| Formula | Space group | Method | Result |
|---|---|---|---|
| GdFe2Ge2 | #139 | r2SCAN | elastic shear modulus 60.2 GPa; Young's modulus E 153 GPa; Poisson coefficient 0.27; mass density 8.14 g/cm^3; hydrostatic bulk modulus 112 GPa; A_U 0.25 |
| NiPt2Sn4 | #166 | r2SCAN | interband contribution to ε_2 at 3 eV 15; interband contribution to ε_2 at 5 eV 8.2 |
| CsZnBr3 | C2/m | r²SCAN+rVV10 | elastic shear modulus 6.5 GPa; Young's modulus E 16.9 GPa; Poisson coefficient 0.29; mass density 4.24 g/cm^3; hydrostatic bulk modulus 12.9 GPa; A_U 0.57 |
| Tl3CuF6 | #166 | r2SCAN | electron DOS mass m_de 22 m₀; N_c at 300 K 2.6e+21 cm^-3; E(next same-spin CB) − E(lowest CB) 0.00 eV; effective mass (holes) 0.67 m₀; valence band DOS mass 1.8 m₀; valence band effective density of states N_v at 300 K 5.8e+19 cm^-3 |